First-principles data

Calculations on LaCoSn2 [Pnma] with DFT (r2SCAN) yield a number of 5s electrons per tin atom in filled states of 1.4, a band center ε_5s − EF of occupied Sn states of -7.56 eV, a number of 5p electrons per tin atom in filled states of 2.8 and a band center ε_5p − EF of occupied Sn states of -2.65 eV.